Task: estimate the DD-PBE0 result for interstitial H at the (110) twin boundary in monoclinic HfO2 (charge -1, one solute atom per 1.15 nm²) (remark: not checked against measurements; no finite-size charge correction).
Answer: segregation energy from an interstitial site in bulk HfO2 (negative if bound) (most stable site) -0.33 eV